Simulation summary

We ran PET-MAD-S 1.6 (machine-learned potential) on HfSe (space group P63/mmc) and found that its volume is 19 Å^3/atom.